vanadium nickel germanide VNiGe (space group Pnma), (001) surface, t_film = 14.0 Å
functional: WC
remark: doubtful: it includes the strain energy of another functional's geometry
γ_surf: 2.25 J/m2

MoTlOI4 (space group C2), nanosheet, 2 ML
functional: r2SCAN+rVV10
remark: not the ground state
cleaving energy: 0.28 J/m2

Ti4MoN4 (space group I4/m), (100) surface, 13.2 Å film
functional: vdW-DF-cx
electron work function: 2.76 eV

(11-20)-oriented ordered Cd0.25Zn0.75S surface (space group R3m), t_film = 7.7 Å
functional: HSE06
ionization potential: 6.78 eV

hafnium ruthenium silicide Hf2RuSi2 (space group C2/m)
functional: optPBE-vdW
density of states within about 0.2 eV of the Fermi energy: 0.439 states/eV per atom

strontium iron tantalum oxide Sr2FeTaO6 (space group P21/c), (010) surface, t_film = 5.6 Å
functional: r2SCAN+rVV10
remark: not the ground state
ionization potential: 3.81 eV

GaAl2BAs4 (space group R3m)
functional: HSE12
computed largest energy gap near the Fermi level: 1.201 eV
computed energy separation between the highest filled and lowest empty states: 1.201 eV

(010)-oriented InAl2P2As surface (space group Cm), t_film = 6.0 Å
functional: r²SCAN
electron affinity χ: 4.79 eV